| Crystal | Symmetry | System | Theory | Result |
|---|---|---|---|---|
| Sr4N2F5 | Immm | - | HSE06 | calculated E_gap 0.68 eV |
| LaO6PdSb | P312 | Fe(Sb) defect | r²SCAN with HSE06 band edges | (-1/-2) double acceptor level below the conduction band 0.83 eV |
| BiSb3Te6 | Cm | p-type carriers | HSE06+SOC | 300 K Seebeck coefficient when doped to 1e+21 carriers per cubic centimeter 25 μV K⁻¹ |
| AuGeBi | C2 | - | r²SCAN+rVV10 | EFG tensor eigenvalue Vzz for Au 29.1 ×10²¹ V/m²; quadrupole asymmetry parameter for gold 0.17; absolute value of eQV_zz/h at the gold nucleus 385 MHz; highest pure quadrupole resonance frequency of gold 193 MHz |